Calculated properties

Task: estimate the r²SCAN+rVV10 result for La₂RhSn₄ [Amm2].
Answer: formation energy -0.8 eV per atom

Task: estimate the r²SCAN+SOC result for Ca₅Mg₄Y [P4/mmm] (remark: doubtful: it includes the strain energy of another functional's geometry).
Answer: formation energy 0.0 eV per atom

Q: What does vdW-DF3-opt2 give for ScZr2Au6 [C2/m] (remark: doubtful: it includes the strain energy of another functional's geometry)?
A: The formation energy is -0.7 eV per atom.

Task: estimate the r2SCAN result for BaPd2Ga [P63/mmc].
Answer: formation energy -0.7 eV per atom

Task: estimate the HSE06 result for Ir₃Si₂ [P3̄m1] (remark: doubtful: it includes the strain energy of another functional's geometry).
Answer: formation energy -0.8 eV per atom

Q: What does PBEsol give for Cu2Sn2As2PSb [P1]?
A: The formation energy is 0.0 eV per atom.

Task: estimate the PBEsol result for SrCaPI [R3m].
Answer: formation energy -1.5 eV per atom

Task: estimate the TM result for Ta₂CoNi₅Al₄ [I4/mmm] (remark: doubtful: it includes the strain energy of another functional's geometry).
Answer: formation energy -0.5 eV per atom

Q: What does rVV10 give for a sheet of As2OS2 [P1] (1 layer)?
A: The formation energy is -0.5 eV per atom.

Task: estimate the r2SCAN result for Zr₂TiNi₄Si₄ [Imm2].
Answer: formation energy -0.9 eV per atom

Q: What does PET-OMat-S (machine-learned potential) give for Ti₄Ru [R3̄m]?
A: The formation energy is -0.3 eV per atom.

Task: estimate the HSE06 result for Bi₂Fe₄O₉ [Pbam] (remark: not the ground state).
Answer: formation energy -1.5 eV per atom

Q: What does PET-MAD-S 1.6 (machine-learned potential) give for Nb3Zr3GeSi2 [P-62m]?
A: The formation energy is -0.5 eV per atom.

Q: What does rVV10 give for a nanosheet of titanium monotelluride [P4/nmm] (1-layer slab)?
A: The formation energy is -0.5 eV per atom.

Q: What does rVV10 give for LiTlCl₄ [C2/m]?
A: The formation energy is -1.2 eV per atom.

Q: What does OFR2 give for W₃Mo₃Cr₂N₈ [P3m1] (remark: doubtful: it includes the strain energy of another functional's geometry)?
A: The formation energy is -0.6 eV per atom.

Task: estimate the PET-MAD-S 1.6 (machine-learned potential) result for AgPSe [Pnma].
Answer: formation energy -0.1 eV per atom

Q: What does PBEsol give for Hf2Zr2TiN5 [I4mm]?
A: The formation energy is -1.9 eV per atom.

Q: What does AM05 give for Hf₂Ti₂NiPd [Pmn2₁] (remark: doubtful: it includes the strain energy of another functional's geometry)?
A: The formation energy is -0.3 eV per atom.

Task: estimate the BLYP result for SrTa₄O₁₁ [P6₃22] (remark: doubtful: it includes the strain energy of another functional's geometry).
Answer: formation energy -3.2 eV per atom

Task: estimate the MS0 result for Hf₅Sn₃B₄N₄ [Cm] (remark: doubtful: it includes the strain energy of another functional's geometry).
Answer: formation energy -0.6 eV per atom

Task: estimate the PBEsol result for MgMo₄Ir₅ [P4/mmm].
Answer: formation energy -0.3 eV per atom

Q: What does PET-OMat-S (machine-learned potential) give for CaAu4Ag2 [I4/mmm]?
A: The formation energy is -0.4 eV per atom.

Task: estimate the MS1 result for Hg₄ZnSe₂Te₃ [R3m] (remark: doubtful: it includes the strain energy of another functional's geometry).
Answer: formation energy -0.3 eV per atom

Q: What does PBEsol give for NaSiGe₅ [Cmc2₁]?
A: The formation energy is 0.0 eV per atom.

Q: What does PBEsol give for Cs2CuAgO2 [Fmmm]?
A: The formation energy is -0.9 eV per atom.

Task: estimate the r²SCAN+SOC result for Sc₂Al₃Ge₂ [C2/m] (remark: doubtful: it includes the strain energy of another functional's geometry).
Answer: formation energy -0.5 eV per atom

Q: What does LDA give for Y2TiInN [P4/mmm] (remark: doubtful: it includes the strain energy of another functional's geometry)?
A: The formation energy is -1.1 eV per atom.

Q: What does SevenNet-l3i5+D3(BJ) (machine-learned potential) give for TiP₂O₆F₂ [P3̄m1]?
A: The formation energy is -2.6 eV per atom.

Task: estimate the PBEsol result for Cu₃SeSCl₂ [C2].
Answer: formation energy -0.2 eV per atom

Task: estimate the PBEsol result for Y₂Pt₃Cu [P6₃/mmc].
Answer: formation energy -1.0 eV per atom

Task: estimate the PBEsol result for La₅Se₄S [I4/mmm].
Answer: formation energy -2.1 eV per atom